DFT results

r²SCAN+rVV10 gives N2H4 adsorbed on a bare GaAs(110) slab (coverage 0.74 per nm², intact) a shortest interfacial N-Ga bond, adsorbate N to substrate Ga of 2.10 Å, a largest change in N-H bond length on adsorption of 0.014 Å and a largest Δd(N-N) on adsorption of 0.005 Å.